Computed values

Q: What does GGA-PBEsol give for the (11-20) surface of RbGdSe2 in R-3m (8.4 Å film)?
A: The E_vac − E_CBM is 3.07 eV.

Q: What does PET-OMAD-S (machine-learned potential) give for Hf2Ti2C3N in R3m?
A: The compression modulus is 240 GPa.